Calculated properties

gas-phase dissociative electron attachment e⁻ + GeMeI → GeMe + I⁻ | B2GP-PLYP-D3(BJ)//ωB97X-D3(BJ) (remark: not checked against measurements) | 0 K thermochemical limit for the reaction 0.01 eV
the gas-phase dissociative ionization e⁻ + MoH2F → MoHF + H⁺ + 2 e⁻ | CCSD(T)//ωB97X-D3(BJ) (remark: not checked against measurements) | 0 K thermochemical limit for the reaction 16.16 eV
gas-phase ion-pair formation e⁻ + B(OMe) → B⁺ + OCH3⁻ + e⁻ | B2GP-PLYP-D3(BJ)//ωB97X-D3(BJ) (remark: not checked against measurements) | 0 K thermochemical limit for the reaction 13.18 eV
gas-phase dissociative ionization e⁻ + TeH(tBu) → TeH + tBu⁺ + 2 e⁻ | CCSD(T)//ωB97X-D3(BJ) (remark: not checked against measurements) | 0 K thermochemical limit for the reaction 8.84 eV
gas-phase electron–TaHCl2 collision process yielding the TaHCl⁺ fragment ion, a neutral Cl atom and 2 free electrons | r2SCAN-D4//ωB97X-D3(BJ) (remark: not checked against measurements) | 0 K thermochemical limit for the reaction 12.79 eV
gas-phase electron–SnCl2Br collision process yielding the SnCl2⁺ fragment ion, a neutral Br atom and 2 free electrons | CCSD(T)//ωB97X-D3(BJ) (remark: not checked against measurements) | 0 K thermochemical limit for the reaction 11.26 eV
the gas-phase dissociative electron attachment e⁻ + BFI2 → BI2 + F⁻ | r2SCAN-D4//ωB97X-D3(BJ) (remark: not checked against measurements) | 0 K thermochemical limit for the reaction 3.44 eV
gas-phase dissociative electron attachment e⁻ + SbH2(NHMe) → SbH(NHMe) + H⁻ | CCSD(T)//ωB97X-D3(BJ) (remark: not checked against measurements) | 0 K thermochemical limit for the reaction 1.99 eV
dissociative electron attachment to gas-phase MoCl2(NH2) producing MoCl2⁻ and NH2 | PBE0-D3(BJ)//ωB97X-D3(BJ) (remark: not checked against measurements) | 0 K thermochemical limit for the reaction 1.22 eV
dissociative (e,2e) reaction of gas-phase SnCl2Br leading to neutral SnClBr and the Cl⁺ ion | CCSD(T)//ωB97X-D3(BJ) (remark: not checked against measurements) | 0 K thermochemical limit for the reaction 14.72 eV
gas-phase dissociative electron attachment e⁻ + Mo(NtBu)Br → MoBr + NtBu⁻ | ωB97M-V//ωB97X-D3(BJ) (remark: not checked against measurements) | 0 K thermochemical limit for the reaction 4.16 eV
O⁻ production by DEA to gas-phase YOF with YF as the neutral fragment | PBE0-D3(BJ)//ωB97X-D3(BJ) (remark: not checked against measurements) | 0 K thermochemical limit for the reaction 4.86 eV
the gas-phase dissociative electron attachment e⁻ + AlI3 → AlI2⁻ + I | CCSD(T)//ωB97X-D3(BJ) (remark: not checked against measurements) | 0 K thermochemical limit for the reaction 0.65 eV
gas-phase dissociative ionization e⁻ + WCl5(NEtMe) → WCl4(NEtMe) + Cl⁺ + 2 e⁻ | PBE0-D3(BJ)//ωB97X-D3(BJ) (remark: not checked against measurements) | 0 K thermochemical limit for the reaction 15.23 eV
gas-phase O⁺ formation via e⁻ + RuO → Ru + O⁺ + 2e⁻ | PBE0-D3(BJ)//ωB97X-D3(BJ) (remark: not checked against measurements; an atom's spin-orbit lowering may be too small) | 0 K thermochemical limit for the reaction 18.50 eV
gas-phase ion-pair formation e⁻ + RuCpH → RuH⁺ + Cp⁻ + e⁻ | ωB97M-V//ωB97X-D3(BJ) (remark: not checked against measurements; a ground state's spin is unsure) | 0 K thermochemical limit for the reaction 10.19 eV
formation of the AlF⁺/OH⁻ ion pair in electron collisions with free AlF(OH) molecules | B2GP-PLYP-D3(BJ)//ωB97X-D3(BJ) (remark: not checked against measurements) | 0 K thermochemical limit for the reaction 11.16 eV
dissociative electron attachment to gas-phase Mo(C2H4)(CO)4 producing Mo(C2H4)(CO)3⁻ and CO | B2GP-PLYP-D3(BJ)//ωB97X-D3(BJ) (remark: not checked against measurements) | 0 K thermochemical limit for the reaction 0.09 eV
gas-phase dissociative ionization e⁻ + InMeEt → InEt⁺ + CH3 + 2 e⁻ | ωB97M-V//ωB97X-D3(BJ) (remark: not checked against measurements) | 0 K thermochemical limit for the reaction 8.13 eV
the gas-phase dissociative electron attachment e⁻ + IrCp(CO)(PH3) → Ir(CO)(PH3) + Cp⁻ | ωB97M-V//ωB97X-D3(BJ) (remark: not checked against measurements) | 0 K thermochemical limit for the reaction 2.04 eV
gas-phase ion-pair formation e⁻ + AlMe2(OH2) → AlMe(OH2)⁺ + CH3⁻ + e⁻ | B2GP-PLYP-D3(BJ)//ωB97X-D3(BJ) (remark: not checked against measurements) | 0 K thermochemical limit for the reaction 8.56 eV
the gas-phase dissociative electron attachment e⁻ + SiH3(tBu) → SiH3⁻ + tBu | PBE0-D3(BJ)//ωB97X-D3(BJ) (remark: not checked against measurements) | 0 K thermochemical limit for the reaction 1.81 eV
the gas-phase dissociative electron attachment e⁻ + GeHF → GeH + F⁻ | ωB97M-V//ωB97X-D3(BJ) (remark: not checked against measurements) | 0 K thermochemical limit for the reaction 1.94 eV
the gas-phase dissociative ionization e⁻ + In(CF3)3 → In(CF3)2 + CF3⁺ + 2 e⁻ | PBE0-D3(BJ)//ωB97X-D3(BJ) (remark: not checked against measurements) | 0 K thermochemical limit for the reaction 11.36 eV